Within harmonic transition-state theory on r2SCAN+rVV10//rev-vdW-DF2, the reaction Ru(chd)(CO)2* → Ru(CO)2* + chd* on Ru(0001) (chd: 1,3-cyclohexadiene) (remark: the same calculation in rev-vdW-DF2 missed its lab check on barriers; DFT didn't follow the whole path; the saddle is mainly another motion than the bond's breaking) is found to have a log10 of the forward rate constant in s⁻¹ (200 °C) of -0.6, a log10 of the forward rate constant in s⁻¹ (300 °C) of 2.0, a log10 of the forward rate constant in s⁻¹ (400 °C) of 3.7 and a log10 of the backward rate constant in s⁻¹ (300 °C, per site at unit coverages) of -1.3.
Within harmonic transition-state theory on r2SCAN+rVV10//rev-vdW-DF2, the reaction Mo(CH2CHCH2)* + O* → Mo* + CH2CH(CH2)O* on Mo(111) (remark: the same calculation in rev-vdW-DF2 missed its lab check on barriers; the saddle has no imaginary mode on a rigid slab; the saddle is only one stage's, and another may be higher; DFT didn't follow the whole path) is found to have a log10 of the forward rate constant in s⁻¹ (200 °C, per site at unit coverages) of -11.6, a log10 of the forward rate constant in s⁻¹ (300 °C, per site at unit coverages) of -7.5, a log10 of the forward rate constant in s⁻¹ (400 °C, per site at unit coverages) of -4.6 and a log10 of the backward rate constant in s⁻¹ (300 °C, per site at unit coverages) of 7.3.